Computed values

Q: What does r2SCAN with HSE06 band edges give for Na on Ga's site in luzonite Ga3AlAs4 [P-43m] (an ordered alloy) (remark: such peaks were too low in GaN)?
A: The emission peak if radiative (electron capture at charge -1) is 0.80 eV.

Q: What does r2SCAN give for V_O + S near the interface of a-HfO2 on a-In2O3 (z = 0.0 Å into amorphous HfO2, with z = 0 at interface 1) (remark: one site in one model; a lower state of another sort isn't counted; a lower structure may be missing; the defect moves or rebonds away from this site; includes a wider rearrangement of the stack; an unsure charge correction; its depth differs with its charge; not checked against measurements)?
A: The passivation reaction energy (negative if exothermic) exchanging atoms with orthorhombic S8 (Fermi level at mid-gap of amorphous In2O3) is -0.88 eV and the passivation reaction energy (negative if exothermic) from H2S, releasing H2 (Fermi level at mid-gap of amorphous In2O3) is -0.60 eV.

Q: What does r2SCAN give for a cadmium-on-tin substitution (Cd_Sn) in rutile tin dioxide (spin state with total moment 2 μB for defect charge 0 and 1 μB for defect charge -1) (remark: such values missed their lab check)?
A: The relaxation energy (charge 0, from the geometry of charge -1) is 0.48 eV, the Huang Rhys factor (charge 0, from the geometry of charge -1) is 9.1, the effective phonon energy (charge 0, along the 0/-1 configuration coordinate) is 36 meV, the relaxation energy (charge -1, from the geometry of charge 0) is 0.51 eV, the Huang Rhys factor (charge -1, from the geometry of charge 0) is 9.3 and the effective phonon energy (charge -1, along the 0/-1 configuration coordinate) is 40 meV.

Task: estimate the rev-vdW-DF2 result for the reaction Si2H6* → SiH3SiH2* + H* on Si-terminated TaSi2(10-12) precovered with 7.9 CH3 per nm² (surface cell area 1.53 nm²) (remark: this method missed its lab check on clean surfaces' barriers; the layer has a lower arrangement that the search missed; the layer rearranges into a higher form than its reference, and a lower one may exist; the barrier may be too low, as DFT didn't follow the whole path; any barrier to entering the layer is left out).
Answer: energy of the transition state relative to the gas-phase reactant -0.16 eV

Q: What does BEEF-vdW on rescaled rev-vdW-DF2 geometries give for P diffusing inward at the Al-terminated γ-TiAl(110) surface (indices of the four-atom cell, 1.5 P atoms/nm², from its most stable site up to 2.15 Å deep to that 2.15 to 5 Å deep) (remark: not checked against measurements; a whole plane shifted sideways, so it may depend on the slab's size; not the effective barrier, as the route passes a lower minimum that would trap the atom)?
A: The energy of the saddle point relative to the starting site (without zero-point energy) is 2.19 eV.

Task: estimate the r2SCAN with half a core hole result for an O atom (neighbours Ga at 1.78 Å (which has 4 O), Ga at 1.79 Å (4 O); 3.26 Å from the defect) at an O vacancy (charge 0; the missing O was bonded to 1 In and 2 Ga; nearest metals Ga at 1.4 Å, In at 2.0 Å, Ga at 2.7 Å, Ga at 2.9 Å and Ga at 3.3 Å) in amorphous In-Ga-O with In:Ga = 1:5 (remark: such values missed their lab check; a learned potential made the glass).
Answer: shift of the onset of the O K-edge absorption (relative to the same atom without the defect) -0.84 eV and shift of the centroid of the O K-edge absorption (relative to the same atom without the defect) -0.09 eV

Task: estimate the r2SCAN+rVV10 result for bulk zinc blende (F-43m) GaN (remark: not checked against measurements).
Answer: volume per cation 22.80 Å³ and energy relative to the bulk wurtzite (P63mc) phase 13.6 meV per cation

Q: What does ωB97M-V//r2SCAN+rVV10 give for the reaction Zr* + 4 F* + 2 PMe3(g) → Zr vacancy + ZrF4(PMe3)2(g) at a top Zr atom (originally bonded to 6 F; already out on the surface, 6.4 Å from its lattice site) on m-ZrO2(-111) fluorinated to 18.0 F per nm² (1.33 nm² cell of a rebuilt version of the surface) (remark: not checked against measurements; the surface has many rebuilt forms, and lower ones may exist; the surface is metastable, as it has a lower form)?
A: The overall reaction energy per atom removed is 0.96 eV.

Q: What does r2SCAN give for an O atom (bonded to 4 Ga; 2.84 Å from the defect) at an O vacancy holding one H (charge +1; as H on metal; the missing O was bonded to 1 In and 2 Ga; nearest metals Ga at 1.9 Å, Ga at 1.9 Å, In at 2.4 Å, In at 3.4 Å and Ga at 3.5 Å) in amorphous In-Ga-O with In:Ga = 1:1 (remark: such values missed their lab check; a learned potential made the glass)?
A: The quadrupole coupling C_Q of ¹⁷O is 3.96 MHz and the field-gradient asymmetry η is 0.62.

Q: What does r2SCAN give for an O atom (bonded to 4 Zn; 3.81 Å from the defect) at an O vacancy (charge +2; the missing O was bonded to 1 Ga and 2 Zn; nearest metals Zn at 1.8 Å, Zn at 1.8 Å, Ga at 2.9 Å, Zn at 3.1 Å and Zn at 3.5 Å) in amorphous Ga-Zn-O with Ga:Zn = 1:5 (remark: such values missed their lab check; a learned potential made the glass)?
A: The quadrupole coupling C_Q of ¹⁷O is 2.73 MHz and the field-gradient asymmetry η is 0.66.

Task: estimate the r2SCAN result for vacancy-assisted calcium migration in cobalt disilicide (CoSi2) [#225] (substitutional on the Si site, paired with V_Si) (remark: this method missed its lab check; an upper bound).
Answer: activation energy of diffusion at a fixed vacancy concentration 0.20 eV

Q: What does HSE06-D3(BJ)//r2SCAN+rVV10 give for the reaction O-AlEt2* + H2O2 → O-AlEt(OOH)* + C2H6 (co-reactant's ligand exchange; following O-H* + AlEt3 → O-AlEt2* + C2H6; the grafted Al is bonded to one O and one OH of the surface) on α-cristobalite SiO2(101) with 4.9 single silanols per nm² (1.63 nm² cell)?
A: The theoretical gap of the thin slab with its surface states (before the step) is 5.11 eV, the highest occupied level of the slab (before the step, relative to vacuum) is -6.53 eV, the lowest unoccupied level of the slab (before the step, relative to vacuum) is -1.42 eV, the theoretical gap of the thin slab with its surface states (at the transition state) is 5.97 eV, the theoretical gap of the thin slab with its surface states (after the step, with any gaseous product gone) is 5.74 eV and the highest occupied level of the slab (after the step, with any gaseous product gone, relative to vacuum) is -7.69 eV.